Computed values

Calculations on ordered AlP0.25Sb0.5As0.25 (Pmm2) with B3LYP yield a calculated smallest valence-to-conduction band gap at the same k-point of 1.932 eV.
Calculations on TaW2ReSe8 (Pmm2) with optB88-vdW yield a calculated bandgap of 0.00 eV.